First-principles data

formula; space group; system; theory; remark; result
lanthanum diselenide(100) surface; Immm; 4.3 Å film; DFT (PBEsol); -; E_surf 0.6 J m-2
B1 Ca1 Ir1(100) surface; C2/m; 10.5 Å film; r2SCAN+SOC; doubtful: it includes the strain energy of another functional's geometry; E_surf 1.9 J m-2
Mg3 Ti1 Zn8; P3m1; Sn incorporated on the Mg sublattice (Sn_Mg) (next to 4 Mg and 12 Zn), 1 in 9; r2SCAN meta-GGA; -; mean density of states in a window of roughly ±0.4 eV centred on E_F 0.471 states/eV per atom
Pd1 Sb1 Sr1(11-20) surface; P-6m2; 11.3 Å film; HISS+SOC; -; calculated E_gap 0.0 eV
Hf4CuP; P4/mcc; Pd substituting for Cu, 1 in 4; SOGGA; -; mean density of states in a window of roughly ±0.4 eV centred on E_F 0.804 states/eV per atom
Co1 Fe1 N2; P-4m2; -; DFT-LDA; -; mean atomic volume 9 Å^3/atom
HfZrCSb; P-3m1; -; MACE-MPA-0 (machine-learned potential); -; "elastic stiffness c44 97.91 GPa; polycrystalline Poisson's ratio ν (Hill average) 0.294; longitudinal wave velocity of the polycrystalline aggregate 5.335 km s⁻¹; isotropic aggregate V_S 2.884 km s⁻¹; Debye characteristic temperature from elastic data 368.7 K"
MgPb3S4; R-3m; (11-20) surface, 4.0 Å film; DFT-LDA; -; calculated min. direct gap 2.175 eV
PbBrI; Pnma; (100) surface, 8.7 Å film; r2SCAN meta-GGA; -; E_vac − E_CBM 3.0 eV
Hg1 S4 Zn3; Pmn21; Cd incorporated on the Zn sublattice (Cd_Zn) (site 1 of 2), 1 in 12; HSE06 hybrid DFT; -; "calculated maximum bandgap in the neighbourhood of the Fermi energy 2.346 eV; calculated energy gap between occupied and unoccupied states 2.346 eV"
Cr1 Mo1 N4 Nb2; C2/m; neutral interstitial N (N_i), 32-atom cell; r2SCAN meta-GGA; -; "mean density of states in a window of roughly ±0.4 eV centred on E_F 0.194 states/eV per atom; net spin magnetisation per cell 0.078 μ_B; maximum site-projected spin moment 2.326 μ_B"
Al2 Ta3(100) surface; P4/mbm; 17.3 Å film; DFT (PBEsol); -; calculated E_gap 0.0 eV
F4 Na1 V1(001) surface; P21/c; 3.7 Å film; HSE06 hybrid DFT; -; valence band maximum below the vacuum level 6.1 eV
Mg1 O8 Pt3; R-3m; 2D slab, 2 layers; DFT-LDA; -; vacuum work function 7.5 eV
Co3Pt5; P4/mmm; (110) surface, 3.8 Å film; HSEsol; doubtful: the cells may be in different spin or electronic states, so their differences needn't come from the stated change; net magnetization 1.2 μB/atom
Ag1 Ir1 La2(11-20) surface; R-3m; 4.2 Å film; vdW-DF-cx; -; vacuum work function 2.6 eV
Cu1 Hf1 Pd1(110) surface; P4/mmm; 9.5 Å film; OFR2; doubtful: it includes the strain energy of another functional's geometry; E_surf 1.7 J m-2
Y3AgAl3Ge2; P-62m; (10-10) surface, 12.1 Å film; HSE06 hybrid DFT; -; vacuum work function 2.9 eV
MnCoPtGa; -; (110) film, about 8 Å thick; DFT (PBEsol); -; "mean density of states in a window of roughly ±0.2 eV centred on E_F 0.620 states/eV per atom; electron spin polarization in an energy window around E_F -9.39 %; maximum site-projected spin moment 3.732 μ_B"
CoAl7; P2/m; Ga substituting for Al (site 2 of 5), 1 in 28; DFT (PBEsol); -; mean density of states in a window of roughly ±0.4 eV centred on E_F 0.463 states/eV per atom
Mn2Zn5Ga; Pbam; -; BEEF-vdW; -; "mean density of states in a window of roughly ±0.4 eV centred on E_F 0.457 states/eV per atom; electron spin polarization in an energy window around E_F -13.17 %; maximum site-projected spin moment 2.720 μ_B"
B1 F6 K2(010) surface; Cm; 5.2 Å film; HSE06 hybrid DFT; doubtful: it includes the strain energy of another functional's geometry; E_surf 0.1 J m-2
Ba2 La1 Nb1 O6; C2/m; Ga incorporated on the Nb sublattice (Ga_Nb), 1 in 4; r2SCAN meta-GGA; -; "net spin magnetisation per cell 2 μ_B; maximum site-projected spin moment 0.301 μ_B"
Po2 Rb2 Zn1; Ibam; neutral missing Po atom (V_Po), 30-atom cell, from the pure elements; HSE06 hybrid DFT; doubtful: it includes the strain energy of another functional's geometry; E_f 2.6 eV
Ca1 Co1 H6 Na1; F-43m; -; r2SCAN meta-GGA; -; cell length a 6.943 Å
cesium manganese tribromide; P63/mmc; neutral missing Cs atom (V_Cs), 30-atom cell; r2SCAN meta-GGA; not the ground state; "calculated maximum bandgap in the neighbourhood of the Fermi energy 2.078 eV; calculated energy gap between occupied and unoccupied states 0.000 eV"
Ru2FeAl; R-3m; -; r2SCAN meta-GGA; -; "mean density of states in a window of roughly ±0.4 eV centred on E_F 0.553 states/eV per atom; maximum site-projected spin moment 3.061 μ_B"
Ba2Sr4TiO8; I4/mmm; -; OFR2; doubtful: it includes the strain energy of another functional's geometry; formation enthalpy -2.8 eV per atom
Co2 Cu2 Fe1 Pt4; Cm; -; MACE-MPA-0 (machine-learned potential); -; "isotropic aggregate V_S 2.259 km s⁻¹; Debye characteristic temperature from elastic data 316.3 K"
ε-iron monosilicide; P213; Rh incorporated on the Fe sublattice (Rh_Fe), 1 in 32; DFT (PBEsol); -; "net spin magnetisation per cell 0.999 μ_B; maximum site-projected spin moment 0.145 μ_B"
Sc2IrPtIn4; Amm2; neutral Sc vacancy (next to 2 Ir), 24-atom cell; rMS-RPBEl; -; mean density of states in a window of roughly ±0.4 eV centred on E_F 0.487 states/eV per atom
Cd8 S3 Se5; P3m1; neutral missing S atom (V_S) (site 3 of 3), 48-atom cell; HSE06 hybrid DFT; -; "calculated maximum bandgap in the neighbourhood of the Fermi energy 1.614 eV; calculated energy gap between occupied and unoccupied states 1.614 eV"